Simulation summary

Crystal & Space group & Case & Theory & Remark & Shortest argon-ruthenium distance [angstrom] & Shortest argon-oxygen distance [angstrom] & Ar–vacancy distance (vacancy on the nearest ideal O site) [angstrom] & Argon hopping distance [angstrom] \\
\hline
RuO2 & P42/mnm & Ar migration by the interstitial mechanism, at the highest saddle for diffusion in three dimensions, Ar next to 4 Ru and 6 O, host O displaced off the lattice sites & r²SCAN & run without spin, though r2SCAN would give the crystal moments & 2.20 & 2.25 & 1.55 & 1.41 \\